{"formula": "cubic caesium manganese fluoride", "sg": "Pm-3m", "xc": "DFT-PBEsol", "formation energy per atom [eV atom⁻¹]": -2.59}
{"formula": "YScO3", "sg": "P3m1", "xc": "DFT (r2SCAN)", "remark": "doubtful: it includes the strain energy of another functional's geometry", "formation energy per atom [eV atom⁻¹]": -3.80}